DFT results

Calculations on CuGa3Sr (I4mm) with r2SCAN meta-GGA yield a PDOS(E_F) of strontium 4d orbitals per eV per atom of Sr of 0.34, a PDOS(E_F) of copper 3d orbitals per eV per atom of Cu of 0.097, a PDOS(E_F) of gallium 4s orbitals per eV per atom of Ga of 0.055 and a PDOS(E_F) of gallium 4p orbitals per eV per atom of Ga of 0.31.